DFT results

HSE06 run on Ir2AuCu21 (P2/m) finished: mean density of states in a window of roughly ±0.4 eV centred on E_F = 0.319 states/eV per atom